the reaction Ru(acac)2(CO)2* + H* → Ru(acac)(CO)2* + Hacac* on Ru(0001), Hacac: acetylacetone (enol), acac: acetylacetonate / harmonic transition-state theory on RPBE//rev-vdW-DF2 (remark: a lower path, on which other bonds change too, may exist; an H atom lies under the surface at this top, so a lower path may exist; only an estimate, as no saddle converged) / lg(kf/s⁻¹) at 200 °C, site-normalised, unit coverages 4.5 / lg(kf/s⁻¹) at 300 °C, site-normalised, unit coverages 6.3 / lg(kf/s⁻¹) at 400 °C, site-normalised, unit coverages 7.5
Al(CH3)2Cl* → Al(CH3)Cl* + CH3* on the (110) face of CoAl, Al/Co-terminated, with 3.3 PF3 nm⁻² preadsorbed, 0.91 nm² of surface per periodic cell / harmonic transition-state theory on rev-vdW-DF2 (remark: this method missed its lab check on clean surfaces' barriers; an adsorbate has partly split; may be too fast, as any rise to the separated fragments isn't counted) / log10 k_fwd (s⁻¹) at 200 °C 10.2 / log10 k_fwd (s⁻¹) at 300 °C 10.5 / log10 k_fwd (s⁻¹) at 400 °C 10.8
the reaction Ir(chd)* → Ir* + chd* on Ir(100), chd: 1,3-cyclohexadiene / harmonic transition-state theory on r2SCAN+rVV10//rev-vdW-DF2 (remark: the same calculation in rev-vdW-DF2 missed its lab check on barriers; the barrier may be too low, as DFT didn't follow the whole path; the saddle is mainly another motion than the bond's breaking) / log10 k_fwd (s⁻¹) at 200 °C 0.7 / log10 k_fwd (s⁻¹) at 300 °C 2.7 / log10 k_fwd (s⁻¹) at 400 °C 4.2 / log10 of the reverse rate constant in s⁻¹ at 300 °C, per site at unit coverages 2.4
elementary step Al(CH3)3I* + * → Al(CH3)2I* + CH3* on Mo(111) / harmonic transition-state theory on RPBE//rev-vdW-DF2 (remark: only an estimate, as no saddle converged; further bonds break past the saddle) / log10 k_fwd (s⁻¹) at 200 °C 10.9 / log10 k_fwd (s⁻¹) at 300 °C 11.1 / log10 k_fwd (s⁻¹) at 400 °C 11.3 / log10 of the reverse rate constant in s⁻¹ at 300 °C, per site at unit coverages -1.3
SiHCH3* dissociation to CH3* + SiH* on Mo5Si3(110)-Si / harmonic transition-state theory on RPBE//rev-vdW-DF2 / log10 k_fwd (s⁻¹) at 200 °C -4.7 / log10 k_fwd (s⁻¹) at 300 °C -1.7 / log10 k_fwd (s⁻¹) at 400 °C 0.4 / log10 of the reverse rate constant in s⁻¹ at 300 °C, per site at unit coverages 2.3
SiH2SiH* fragmentation step giving SiH2* + SiH* on a CoSi2(110) slab with an Co/Si mixed termination / harmonic transition-state theory on rev-vdW-DF2 (remark: this method missed its lab check on barriers; the barrier may be far too high, as the path may not begin at the reactant's lowest pose; no saddle, as the path falls straight to the products) / log10 k_fwd (s⁻¹) at 200 °C 5.2 / log10 k_fwd (s⁻¹) at 300 °C 6.6 / log10 k_fwd (s⁻¹) at 400 °C 7.6 / log10 of the reverse rate constant in s⁻¹ at 300 °C, per site at unit coverages 7.1
the reaction Al(CH2CHCH2)Cl2* → Al(CH2CHCH2)Cl* + Cl* on Al-terminated NiAl(100) / harmonic transition-state theory on rev-vdW-DF2 (remark: this method missed its lab check on barriers) / log10 k_fwd (s⁻¹) at 200 °C 12.1 / log10 k_fwd (s⁻¹) at 300 °C 12.3 / log10 k_fwd (s⁻¹) at 400 °C 12.3 / log10 of the reverse rate constant in s⁻¹ at 300 °C, per site at unit coverages 10.3 / log10 of the fraction of gas-phase collisions with the surface that lead to reaction at 300 °C 0.0
the reaction Rh(hfac)(CO)2* → Rh(hfac)(CO)* + CO* on Rh(211) precovered with 5.6 Al per nm², 1.78 nm² cell, hfac: hexafluoroacetylacetonate / harmonic transition-state theory on r2SCAN+rVV10//rev-vdW-DF2 (remark: the same calculation in rev-vdW-DF2 missed its lab check on clean surfaces' barriers; it may split as it lands; the slab's lower magnetic state isn't used; may be too fast, as any rise to the separated fragments isn't counted) / log10 k_fwd (s⁻¹) at 200 °C 10.4 / log10 k_fwd (s⁻¹) at 300 °C 10.8 / log10 k_fwd (s⁻¹) at 400 °C 11.1
SiFI2* → SiI2* + F* on the Mo/Si-terminated (110) surface of tetragonal MoSi2 / harmonic transition-state theory on rev-vdW-DF2 (remark: this method missed its lab check on barriers) / log10 k_fwd (s⁻¹) at 200 °C -2.6 / log10 k_fwd (s⁻¹) at 300 °C 0.1 / log10 k_fwd (s⁻¹) at 400 °C 2.0 / log10 of the reverse rate constant in s⁻¹ at 300 °C, per site at unit coverages 5.8
loss of one Cl atom from adsorbed Al(CH2CHCH2)Cl to the surface, forming Al(CH2CHCH2)* and Cl*, on Al-terminated Ni2Al3(10-11) / harmonic transition-state theory on r2SCAN+rVV10//rev-vdW-DF2 (remark: the same calculation in rev-vdW-DF2 missed its lab check on barriers) / log10 k_fwd (s⁻¹) at 200 °C 10.3 / log10 k_fwd (s⁻¹) at 300 °C 10.7 / log10 k_fwd (s⁻¹) at 400 °C 10.9 / log10 of the reverse rate constant in s⁻¹ at 300 °C, per site at unit coverages 10.8
the reaction Al(CH3)2Cl* → Al(CH3)Cl* + CH3* on Al-terminated γ-TiAl(110) precovered with 6.6 I per nm², 1.37 nm² cell / harmonic transition-state theory on RPBE//rev-vdW-DF2 (remark: the surface itself rearranges; the layer rearranges into a higher form than its reference, and a lower one may exist; an adsorbed state may be short-lived; the saddle has no imaginary mode on a rigid slab; may include a further rebuilding of the surface; may be too fast, as any rise to the separated fragments isn't counted; the reactant is unbound in this method, so this means little) / log10 k_fwd (s⁻¹) at 200 °C -20.9 / log10 k_fwd (s⁻¹) at 300 °C -15.4 / log10 k_fwd (s⁻¹) at 400 °C -11.6
CH2CHCH* → CHCHCH* + H* on the Ni/Si-terminated NiSi(010) surface (lattice parameters b < a < c) / harmonic transition-state theory on optB88-vdW//rev-vdW-DF2 (remark: the same calculation in rev-vdW-DF2 missed its lab check on barriers) / log10 k_fwd (s⁻¹) at 200 °C 4.2 / log10 k_fwd (s⁻¹) at 300 °C 5.9 / log10 k_fwd (s⁻¹) at 400 °C 7.1 / log10 of the reverse rate constant in s⁻¹ at 300 °C, per site at unit coverages 6.1